Calculations on a C atom (in C4H10AlO; bonded to 3 H and Al) of reacted AlMe2(OiPr) (split into C4H10AlO (on O) and CH3 (on Si)) on amorphous SiO2 surface with OH at an areal density of 4.1 nm⁻² (θ = 0.69 nm⁻²) with r2SCAN ΔSCF on r2SCAN+rVV10 geometries (remark: not checked against measurements; one small patch, and a learned potential made the glass; the surface is metastable, as it has a lower form; other products may be lower) yield a C 1s core-level shift (CLS) referenced to C coordinated by 3 H and Al in the free Al(CH3)2(OiPr) molecule of 0.00 eV, an initial-state part of the C 1s shift (relative to C bonded to 3 H and Al in gaseous AlMe2(OiPr)) of 0.72 eV and a final-state (screening) part of the C 1s shift (relative to C bonded to 3 H and Al in gaseous AlMe2(OiPr)) of -0.72 eV.
Calculations on a C atom (bonded to H and 2 O, and to Si of the surface) of intact adsorbed HCOOH on bare NiSi(010), in the setting Pnma, whose b is the shortest axis (coverage 0.89 per nm²) with r2SCAN ΔSCF on r2SCAN+rVV10 geometries (remark: not checked against measurements; the thin slab distorts; the surface is metastable, as it has a lower form) yield a C 1s core-level shift relative to C bonded to H and 2 O in gas-phase HCOOH, with the work function of the adsorbate-free surface added of -4.25 eV, an initial-state part of the C 1s shift (relative to C bonded to H and 2 O in gaseous HCOOH, after adding the adsorbate-free surface's work function) of -0.31 eV and a final-state (screening) part of the C 1s shift (relative to C bonded to H and 2 O in gaseous HCOOH, after adding the adsorbate-free surface's work function) of -3.94 eV.
With r2SCAN ΔSCF on r2SCAN+rVV10 geometries, we obtain for a C atom (in C6H18HfN3; bonded to 3 H and N; one of 6 alike) of the adsorbed product of the step O-H* + Hf(NMe2)4 → O-Hf(NMe2)3* + HNMe2 on amorphous HfO2 surface with OH at an areal density of 6.7 nm⁻² (θ = 0.84 nm⁻²) (remark: not checked against measurements; one small patch, and a learned potential made the glass; the product may have lower forms) a C 1s core-electron binding energy shift (ΔCEBE) relative to C coordinated by 3 H and one N in the free TDMAH molecule of -0.79 eV, a C 1s binding-energy shift excluding final-state relaxation (reference: C bonded to 3 H and N in the gas-phase Hf(NMe2)4 precursor) of -0.08 eV and a part of the C 1s core-level shift arising from screening of the core hole, referenced to C bonded to 3 H and N in tetrakis(dimethylamino)hafnium vapor of -0.71 eV.
With HSE06 ΔSCF on r2SCAN+rVV10 geometries, we obtain for a C atom (in C2H7GaN; bonded to 3 H and C) of the adsorbed product of the step N-GaEt2* + NH3 → N-GaEt(NH2)* + C2H6 (earlier: GaEt3 binds at N-H and loses Et as C2H6) on NH2/NH-terminated β-Si3N4(0001) with 6.0 NH2 nm⁻² and 6.0 NH nm⁻² (θ = 0.67 nm⁻²) (remark: not checked against measurements; the product may have lower forms) a C 1s core-level shift (CLS) referenced to the C atom with 3 H and one C as neighbors in an isolated GaEt3 molecule of -1.45 eV.
Calculations on a substitutional N atom next to a C interstitial (N_Si–C_i) in silicon (charge +1, atom: C with 4 Si at 1.86 to 2.04 Å, part of the defect) with HSE06 ΔSCF on r2SCAN geometries (remark: such values missed their lab check; one k-point can split like atoms by about 0.3 eV) yield a C 1s core-level shift with respect to C_Si in the 0 charge state of 0.35 eV.
With r2SCAN ΔSCF on r2SCAN+rVV10 geometries, we obtain for a C atom (bonded to H, 2 C and Hf; one of 10 alike) of intact adsorbed HfCp2Me2 on Ru(0001), with a quarter layer of O in hcp hollows (2×2) (coverage 0.99 per nm²) (remark: not checked against measurements; at best metastable, as a reacted form is lower; the hole is probably overscreened in this small cell) a core-level C 1s binding-energy shift (relative to C bonded to H, 2 C and Hf in gaseous HfCp2Me2, after adding the adsorbate-free surface's work function) of 0.34 eV and a final-state (screening) part of the C 1s shift (relative to C bonded to H, 2 C and Hf in gaseous HfCp2Me2, after adding the adsorbate-free surface's work function) of -1.32 eV.
With r2SCAN ΔSCF on r2SCAN+rVV10 geometries, we obtain for a C atom (bonded to 2 H, C and Ga; one of 2 alike) of intact adsorbed GaEt3 on clean α-Al2O3(0001) (θ = 0.73 nm⁻²) (remark: not checked against measurements; at best metastable, as a reacted form is lower) a core-level C 1s binding-energy shift (relative to C bonded to 2 H, C and Ga in gaseous GaEt3) of -0.27 eV, an initial-state part of the C 1s shift (relative to C bonded to 2 H, C and Ga in gaseous GaEt3) of 0.64 eV and a final-state (screening) part of the C 1s shift (relative to C bonded to 2 H, C and Ga in gaseous GaEt3) of -0.91 eV.
Calculations on a C atom (bonded to 2 O and C) of intact adsorbed EtCOOH on bare NiAl (110) substrate (θ = 1.08 nm⁻²) with RPBE ΔSCF on r2SCAN+rVV10 geometries (remark: not checked against measurements) yield a C 1s binding energy shift relative to C bonded to 2 O and C in gas-phase propionic acid, after adding the work function of the adsorbate-free surface of -2.53 eV.
Calculations on a C atom (in C2H5S; bonded to 3 H and C) of reacted EtSH (split into C2H5S (on Rh) and H (on Rh)) on bare Rh(111) (coverage 1.01 per nm²) with r2SCAN ΔSCF on r2SCAN+rVV10 geometries (remark: not checked against measurements; other products may be lower) yield a core-level C 1s binding-energy shift (relative to C bonded to 3 H and C in gaseous EtSH, after adding the adsorbate-free surface's work function) of -0.87 eV, an initial-state part of the C 1s shift (relative to C bonded to 3 H and C in gaseous EtSH, after adding the adsorbate-free surface's work function) of 1.13 eV and a final-state (screening) part of the C 1s shift (relative to C bonded to 3 H and C in gaseous EtSH, after adding the adsorbate-free surface's work function) of -2.00 eV.
With r2SCAN ΔSCF on r2SCAN+rVV10 geometries, we obtain for a C atom (in C2H6ClSi; bonded to 3 H and Si; one of 2 alike) of reacted SiMe2Cl2 (split into C2H6ClSi (on Ir) and Cl (on Ir)) on bare Ir(111) (coverage 0.98 per nm²) (remark: not checked against measurements; other products may be lower) a core-level C 1s binding-energy shift (relative to C bonded to 3 H and Si in gaseous SiMe2Cl2, after adding the adsorbate-free surface's work function) of -1.55 eV, an initial-state part of the C 1s shift (relative to C bonded to 3 H and Si in gaseous SiMe2Cl2, after adding the adsorbate-free surface's work function) of 0.50 eV and a final-state (screening) part of the C 1s shift (relative to C bonded to 3 H and Si in gaseous SiMe2Cl2, after adding the adsorbate-free surface's work function) of -2.05 eV.
Calculations on a C atom (bonded to H and 2 C, and to W of the surface) of intact adsorbed acetylacetone (enol) on adsorbate-free W (110) facet (θ = 0.88 nm⁻²) with r2SCAN ΔSCF on r2SCAN+rVV10 geometries (remark: not checked against measurements) yield a core-level C 1s binding-energy shift (relative to C bonded to H and 2 C in gaseous Hacac, after adding the adsorbate-free surface's work function) of -1.14 eV, an initial-state part of the C 1s shift (relative to C bonded to H and 2 C in gaseous Hacac, after adding the adsorbate-free surface's work function) of 1.77 eV and a final-state (screening) part of the C 1s shift (relative to C bonded to H and 2 C in gaseous Hacac, after adding the adsorbate-free surface's work function) of -2.91 eV.
With RPBE ΔSCF on r2SCAN+rVV10 geometries, we obtain for a C atom (in C8H8O2Ru; bonded to 2 H and 2 C; one of 2 alike) of reacted tricarbonyl(1,3-cyclohexadiene)ruthenium (split into C8H8O2Ru (on Mo and O) and CO (on Mo)) on Mo(110), with half a layer of O in threefold hollows (2×1) (coverage 0.89 per nm²) (remark: not checked against measurements; other products may be lower) a core-level C 1s binding-energy shift (relative to C bonded to 2 H and 2 C in gaseous Ru(chd)(CO)3, after adding the adsorbate-free surface's work function) of -1.22 eV.
Calculations on Si on C's site in C (Fd-3m) (charge 0, atom: C with 3 C at 1.52 Å and 1 Si at 1.72 Å, 1.7 Å from the defect) with HSE06 ΔSCF on r2SCAN geometries (remark: such values missed their lab check; r2SCAN's shift here is over 100% off that measured for like bonds) yield an EB(C 1s) − EB(C 1s, perfect crystal) of -1.23 eV.
Calculations on a C atom (in C5H3F6O2; bonded to 3 F and C; one of 2 alike) of reacted hexafluoroacetylacetone (enol) (turned into C5H3F6O2 (with H from the slab, on Si)) on H-terminated Si0.5Ge0.5(100)-(2×1) (one H per dimer atom) (θ = 0.82 nm⁻²) with HSE06 ΔSCF on r2SCAN+rVV10 geometries (remark: not checked against measurements; one random arrangement of the alloy; other products may be lower) yield a C 1s binding energy shift relative to gas-phase Hhfac (C bonded to 3 F and C, at 1.34, 1.34, 1.34 and 1.52 Å from its heavy neighbors) of -2.11 eV.
Calculations on a C atom (in C8H21N2Si; bonded to N and 3 C; one of 2 alike) of reacted SiH2(NHtBu)2 (split into C8H21N2Si (on Si and Ti) and H (on Si)) on bare C54-TiSi2(001) (coverage 0.64 per nm²) with r2SCAN ΔSCF on r2SCAN+rVV10 geometries (remark: not checked against measurements; the thin slab distorts; the surface is metastable, as it has a lower form; other products may be lower; the hole is probably overscreened in this small cell) yield a core-level C 1s binding-energy shift (relative to C bonded to N and 3 C in gaseous SiH2(NHtBu)2, after adding the adsorbate-free surface's work function) of -0.78 eV and a final-state (screening) part of the C 1s shift (relative to C bonded to N and 3 C in gaseous SiH2(NHtBu)2, after adding the adsorbate-free surface's work function) of -1.77 eV.
Calculations on a C atom (bonded to 3 H and C) of intact adsorbed EtOH on ZrO2(-111) (monoclinic, hydroxylated, bridging OH at 4.5 nm⁻²) (θ = 0.75 nm⁻²) with PBEsol ΔSCF on r2SCAN+rVV10 geometries (remark: not checked against measurements; a bond of the surface opens) yield a core-level C 1s binding-energy shift (relative to C bonded to 3 H and C in gaseous EtOH) of -0.69 eV.
With r2SCAN ΔSCF, we obtain for substitutional As on the Si site next to a C self-interstitial (As_Si–C_i) in 4H-silicon carbide (4H polytype, charge -1, on the Si site with 4 C at 1.89 to 1.90 Å, atom: C with 1 C at 1.46 Å, 1 As at 1.74 Å and 2 Si at 1.94 to 1.96 Å, part of the defect) (remark: such values missed their lab check) a C 1s BE shift referenced to the mean over C sites in the pristine host of -1.38 eV, an initial-state term of ΔEB(C 1s) (reference: mean over C sites in the perfect lattice) of -1.10 eV and a core-hole screening component of the C 1s XPS chemical shift with respect to the mean over carbon sites in the defect-free crystal of -0.28 eV.
With PBEsol ΔSCF on r2SCAN+rVV10 geometries, we obtain for a C atom (in CH3; bonded to 3 H, and to Ge of the surface) of reacted AlMe3 (split into C2H6Al (on Ge) and CH3 (on Ge)) on clean (100) surface of germanium with p(2×2) ordering of buckled dimers (θ = 0.78 nm⁻²) (remark: not checked against measurements; other products may be lower) a C 1s binding energy shift relative to C bonded to 3 H and Al in gas-phase trimethylaluminum of -0.95 eV.
Calculations on a C atom (bonded to 2 F and C, and to O of the surface; one of 2 alike) of intact adsorbed hexafluorobutadiene on pristine surface of amorphous InGaZnO4 (θ = 0.86 nm⁻²) with r2SCAN ΔSCF on r2SCAN+rVV10 geometries (remark: not checked against measurements; one small patch, and a learned potential made the glass; a bond of the surface opens) yield a C 1s BE shift (reference: C attached to C and 2 F in C4F6 vapor) of 0.13 eV, a C 1s chemical shift in the initial-state approximation, referenced to carbon bonded to 2 F and one C in the free C4F6 molecule of 0.92 eV and a C 1s BE shift due to final-state effects (ref. C bound to 2 F and C in C4F6 vapour) of -0.79 eV.